crystal; space group; method; result
PtVMoSe6; Cm; r2SCAN+rVV10+SOC; electronic density of states near the Fermi level (within about 0.2 eV) 0.306 states/eV per atom
Ni6In2SnSb; P2; r2SCAN meta-GGA; "a 4.155 Å; length of lattice vector b 7.198 Å; unit-cell parameter c 5.141 Å"